Calculated properties

Crystal & Space group & System & Theory & Result \\
\hline
La2Co4GaGe3 & P-4m2 & - & r²SCAN & worst-axis ρ0λ 44.0 ×10⁻¹⁶ Ω m² \\
Rb3Ac2PuSe6 & C2/m, no. 12 & - & r²SCAN+rVV10 shifted to the HSE06 gap & direct absorption edge (α = 1 μm⁻¹) 3.19 eV; theoretical E_onset − Eg 0.52 eV; direct absorption edge (α = 10 μm⁻¹) 4.29 eV; α_direct at λ = 589 nm 0.00 per μm; ideal solar cell efficiency η (thickness L = 0.5 μm, direct absorption) 1.3 % \\
Mg2Au6Zn & P42/mnm & - & r²SCAN & Fermi-level DOS projected onto Au 5d orbitals (per eV per Au atom) 0.053; Fermi-level DOS projected onto Zn 3d orbitals (per eV per Zn atom) 0.005 \\
Ba2NiPd3Sn4 & P-4m2, no. 115 & - & r²SCAN & average Bader volume of Ba 26.1 Å3; average Bader volume of Ni 18.3 Å3; average Bader volume of Pd 24.0 Å3; average Bader volume of Sn 24.5 Å3 \\
TlAgHgS2 & C2/m, no. 12 & - & r²SCAN+rVV10 & Tl 6s electron count per atom (filled states) 1.8; thallium 6s band centre (filled states only, valence band top at zero) -4.78 eV; Tl 6p electron count per atom (filled states) 1.1; Ag 4d electron count per atom (filled states) 9.8; silver 4d band centre (filled states only, valence band top at zero) -3.76 eV; Hg 5d electron count per atom (filled states) 9.9 \\
TiAt2O7 & Cmcm, no. 63 & - & r²SCAN & Ti 3d electron count per atom (filled states) 1.9; titanium 3d band centre (filled states only, valence band top at zero) -3.49 eV; At 6p electron count per atom (filled states) 1.9; astatine 6p band centre (filled states only, valence band top at zero) -5.35 eV; O 2p electron count per atom (filled states) 4.9; oxygen 2p band centre (filled states only, valence band top at zero) -2.48 eV \\
C10H8Br2CdN2 & C2/c, no. 15 & - & r²SCAN+rVV10 & elastic constant C44 0.5 GPa; elastic constant C55 11.8 GPa; elastic constant C66 1.4 GPa; elastic constant C15 5.4 GPa; elastic constant C25 -0.3 GPa; elastic constant C35 2.8 GPa \\
TlGa3I8 & C2/m & - & r²SCAN+rVV10 & atomic volume 42.7 Å^3/atom \\
KAgGaF6 & C2, no. 5 & - & r²SCAN & distance between the nearest gallium and fluorine atoms 1.84 Å; distance between the nearest silver and fluorine atoms 2.12 Å; distance between the nearest potassium and fluorine atoms 2.61 Å \\
Fr2GdF6 & P-62m, no. 189 & - & HSE & theoretical single-spin-channel band gap 8.52 eV \\
VS2Br2 & P-1, no. 2 & - & r²SCAN+rVV10 & atomic volume 23.3 Å^3/atom \\
Y7SbSe5 & Cmcm & - & r²SCAN+rVV10 & normalized first moment of the occupied Se 4p projected density of states about EF -5.07 eV \\
LaMgIrO6 & P312 & 193Ir Mössbauer spectrum & r²SCAN & δIS (Ir, rel. to Ir metal) 1.65 mm/s \\
PrZn2Al2 & I4/mmm & - & r²SCAN & reflectivity at 450 nm 60 %; reflectivity at 550 nm 55 %; reflectivity at 633 nm 57 %; reflectivity at 650 nm 57 % \\
LaScNi2Si4 & Amm2, no. 38 & - & r²SCAN & abs(CQ) for Sc 4.06 MHz; highest NQR transition frequency for Sc 0.829 MHz \\
Mg2Ru5GaB2 & Pmc21, no. 26 & - & r²SCAN & Ru 4d electron count per atom (filled states) 7.4; normalized first moment of the occupied Ru 4d projected density of states about EF -2.47 eV; Ga 4s electron count per atom (filled states) 1.1; normalized first moment of the occupied Ga 4s projected density of states about EF -7.22 eV; Ga 4p electron count per atom (filled states) 2.3; normalized first moment of the occupied Ga 4p projected density of states about EF -3.51 eV \\
Pd5InBi2 & I4/mmm, no. 139 & - & r²SCAN & plasma energy ħω_p 4.85 eV; square root of the mean-square Fermi velocity 7.22 ×10⁵ m/s; interconnect figure of merit ρλ 15.9 ×10⁻¹⁶ Ω m²; smallest intraband plasma frequency 4.75 eV; maximum plasma frequency 5.03 eV; ρ × λ (best axis) 14.2 ×10⁻¹⁶ Ω m² \\
Ba2SI2 & R-3m, no. 166 & - & HSE & theoretical direct gap Eg^dir 3.90 eV; theoretical electronic band gap Eg with SOC included 3.40 eV; theoretical minimum direct band gap with spin-orbit coupling 3.66 eV \\
Rb2PtI4Br2 & I4/mmm, no. 139 & - & r²SCAN+rVV10 & electron effective mass 0.38 mₑ \\
GaCr2Te4 & Fd-3m, no. 227 & - & r²SCAN+rVV10 & ⟨q_Bader⟩(Ga) 0.62 e; ⟨q_Bader⟩(Cr) 1.00 e; ⟨q_Bader⟩(Te) -0.65 e \\
Y2RhAl8 & P4/mmm, no. 123 & - & r²SCAN & interband imaginary permittivity ε″ at 3 eV 17; interband imaginary permittivity ε″ at 5 eV 10 \\
TiTaS3 & P21/m, no. 11 & - & r²SCAN & interband imaginary permittivity ε″ at 0.5 eV 45; interband imaginary permittivity ε″ at 0.75 eV 45; interband imaginary permittivity ε″ at 1 eV 29; interband imaginary permittivity ε″ at 1.25 eV 14; interband imaginary permittivity ε″ at 1.5 eV 9.1; interband imaginary permittivity ε″ at 2 eV 7.1 \\
Na2InNpCl6 & R3 & - & r²SCAN+U & Cl 3p electron count per atom (filled states) 5.5; chlorine 3p band centre (filled states only, valence band top at zero) -3.09 eV \\
CaNiUS3 & Cmcm, no. 63 & - & r²SCAN & me* (DOS) 7.8 mₑ; effective density of states at the conduction band edge at 300 K 5.4e+20 cm⁻³; spacing of the two lowest conduction bands in the spin channel of the CBM 0.00 eV; energy of the opposite-spin conduction band minimum above the CBM 0.38 eV; effective mass of holes 2.1 mₑ; hole density-of-states effective mass 1.8 mₑ \\
LiPuSbS4 & Imma, no. 74 & - & r²SCAN+rVV10 & electron effective mass along the b axis 6.5 mₑ; electron effective mass along [001] 18 mₑ; electron effective mass along the a axis 35 mₑ \\
EuIr4B4 & P42/n, no. 86 & 151Eu Mössbauer resonance & r²SCAN & Eu isomer shift relative to EuF3 -7.9 mm/s; Eu quadrupole interaction eQV_zz 15.45 mm/s; zz component of the Eu electric-field-gradient tensor in its principal axis system 12.3 ×10²¹ V/m²; (Vxx − Vyy)/Vzz at the Eu site 0.01 \\
Rb3NaNp3S8 & R-3m, no. 166 & - & r²SCAN+rVV10 & sulfur 3p band centre (filled states only, valence band top at zero) -1.91 eV \\
Ni(UO2)2(PO4)2·12H2O & P-1, no. 2 & - & r²SCAN+U+rVV10 & E above hull 0.0 meV atom⁻¹; mass density 3.25 g/cm³; ΔEf with SOC -1.642 eV/atom \\
TlAgHfSe3 & P21/m, no. 11 & - & r²SCAN+rVV10 & Se 4p electron count per atom (filled states) 4.6; selenium 4p band centre (filled states only, valence band top at zero) -2.74 eV \\
Y2PdSi3 & Fmmm, no. 69 & - & r²SCAN & avg. Im ε_inter for λ from 800 to 2500 nm 17 \\
DyPdSb & P63mc, no. 186 & - & r²SCAN & distance between the nearest palladium and antimony atoms 2.76 Å; distance between the nearest dysprosium and palladium atoms 2.90 Å \\
niobium oxytrifluoride (NbOF3) & P-421m, no. 113 & - & HSE & theoretical band gap Eg 5.54 eV \\